Calculated properties

NaCdHBr2 in Pmmm, at 5 GPa by HSE06@PBE => computed band gap 2.47 eV
SnGe4 in R3m, No. 160, biaxially strained by +2.4% in the (010) plane by PBE => computed band gap 0.00 eV
Li2TaNbO6 in R3 by HSE06@PBE => computed band gap 5.44 eV
CuPt-ordered GaInSb2, biaxially strained by -2.4% in the (0001) plane by PBEsol => computed band gap 0.00 eV; vs experiment: unstrained Ga0.5In0.5Sb (alloy, F-43m): band gap = 0.43 eV
chalcopyrite copper aluminum selenide by HSE06 => computed band gap 2.27 eV; vs experiment: band gap = 2.7 eV
MgRuSn4 in I4/mcm, +2.4% biaxial strain in the (001) plane by r2SCAN => computed band gap 0.00 eV
W2NiLi2O8 in P-1, No. 2, biaxially strained by +2% in the (010) plane, cell otherwise fixed by PBE => computed band gap 1.07 eV
Ga2SeS in P-6m2, No. 187 by HSEsol => computed band gap 1.90 eV